| Crystal | Space group | Case | Method | Remark | Surface energy [J m-2] |
|---|---|---|---|---|---|
| LiSe (lithium selenide) | No. 225 | (111) slab | DFT-PBE | perhaps lowered by a distortion | 0.32 |